DFT results

According to PBEsol, K3RbLi4Te4 (I4mm) (remark: doubtful) has a directionally averaged hole effective mass (harmonic mean) of 0.799 m0.